DFT results

| formula | space group | theory | real part of the dielectric function at 633 nm | imaginary part of the relative permittivity at 633 nm |
|---|---|---|---|---|
| Au₂BaGe₂ | P4/nmm, #129 | r2SCAN meta-GGA | -3.5 | 13 |